First-principles data

Crystal	Case	Theory	Remark	Bader charge of Si (ground state) [e]	Bader charge of Si (with the core hole, counting its charge) [e]
Si(111) slab with every first-layer Si singly terminated by H	surface Si atom (bonded to H and 3 Si; 0.8 Å below the adsorbate-free surface's top heavy atom) beside reacted Br2 (split into 2 × Br (on Si)), coverage 0.87 per nm²	r2SCAN on r2SCAN+rVV10 geometries	other products may be lower	0.53	-0.83